{"compound": "hexagonal yttrium palladium phosphide (YPdP)", "space_group": "P6̄m2", "method": "HSE06", "calculated Eg [eV]": 0.00}
{"compound": "monoclinic calcium thiosilicate (Ca₂SiS₄)", "space_group": "P2₁/m", "system": "lattice parameters set to Sr₂SiS₄ values", "method": "HSE06", "average nearest-neighbor distance ⟨dNN⟩ [Å]": 2.337, "average distance from the Ca site to its 6 nearest neighbors [Å]": 3.023}